CCSD(T)//ωB97X-D3(BJ) run on process TaCl4(NH2)(g) + e⁻ → TaCl3(NH2)(g) + Cl⁺(g) + 2e⁻ (remark: not checked against measurements) finished: thermodynamic threshold energy at 0 K = 16.83 eV
r2SCAN-D4//ωB97X-D3(BJ) run on gas-phase dissociative ionization e⁻ + GeH2(NMe2) → GeH2 + NMe2⁺ (rearranged) + 2 e⁻ (remark: not checked against measurements) finished: thermodynamic threshold energy at 0 K = 8.15 eV
ωB97M-V//ωB97X-D3(BJ) run on gas-phase dissociative electron attachment e⁻ + Si(allyl)Cl3 → Si(allyl)Cl2⁻ + Cl (remark: not checked against measurements) finished: thermodynamic threshold energy at 0 K = 2.39 eV
r2SCAN-D4//ωB97X-D3(BJ) run on gas-phase dissociative electron attachment e⁻ + V(NHMe)4 → V(NHMe)3⁻ + NHMe (remark: not checked against measurements) finished: thermodynamic threshold energy at 0 K = 2.99 eV